Calculated properties

## amorphous gallium-zinc oxide (1:1 Ga:Zn), O atom (of a hydroxyl; neighbours Ga at 1.88 Å (which has 4 O), Zn at 2.07 Å (5 O), Zn at 2.27 Å (5 O); H at 1.001 Å; 1.0 Å from the defect) at interstitial H (charge +1; as a hydroxyl; nearest metals Ga at 2.2 Å, Zn at 2.4 Å, Zn at 2.5 Å, Zn at 2.6 Å and Ga at 2.7 Å)
r2SCAN ΔSCF results
remark: a learned potential made the glass; without the cell's charged background, about 0.2 eV higher per unit of positive charge
core-electron binding energy shift ΔCEBE of O 1s from the O mean in the defect-free film: 1.88 eV

## gas-phase reaction SnCl3(NHEt) → SnCl3 + NHEt
ωB97M(2)//PBE0-D3(BJ) results
remark: not checked against measurements
bond strength as the dissociation enthalpy at T = 298 K: 283.3 kJ/mol

## interstitially incorporated O$_2$ molecule in amorphous indium-zinc oxide (In:Zn molar ratio of 5:1), at a site beside a void where it rests at charge 0 as a triplet O2 molecule, with O bonded to In at 2.37 Å, In at 2.44 Å, and O bonded to no metal
DD-PBE0 results
remark: a learned potential made the glass; not checked against measurements, and a related check on crystals missed; one site in one model; includes a lasting rearrangement of the glass
effective Hubbard correlation energy U of the defect: 0.62 eV

## a-Al$_2$O$_3$ (7.2 OH/nm²), reaction O-[C4H12NSi]* + MoOF4 → O-MoOF3* + [C4H12NSi]F at a full inhibitor layer of bis(dimethylamino)dimethylsilane (bound by SiMe2(NMe2)2 + H* → SiC4H12N* + C2H7N; 1.8 per nm²), in-plane cell area 1.11 nm²
rev-vdW-DF2//r2SCAN+rVV10 results
remark: not checked against measurements; one patch of a glass that a learned potential made; other bonds change too; the slab has a lower form
reaction energy from the separated reactants to the adsorbed products: -0.82 eV
reaction energy including product desorption, relative to the separated reactants: -0.35 eV